DFT results

solid Mg(C2H12B2N)2(dme) (C2H12B2N has SMILES [BH3-][N+]([BH3-])(C)C), molecular crystal, space group C2/c, Z = 4 in the primitive cell by rev-vdW-DF2 → d_avg(Mg–O) 2.118 angstrom, d_avg(Mg–B) 2.557 angstrom, min. intermol. H-H dist. 1.98 angstrom, intermolecular d_min(B···H) 2.92 angstrom, intermolecular d_min(O···H) 2.60 angstrom